DFT results

Calculations on a Zn atom (bonded to 4 O at 1.94 to 2.01 Å) in a-InGaZnO4 cooled at a rate of 270 × 10¹² K/s (sample 5, generated by quenching, no defect introduced) with HSE06 on r2SCAN geometries (remark: such values missed their lab check; a learned potential made the glass) yield a ⁶⁷Zn C_Q of 18.4 MHz.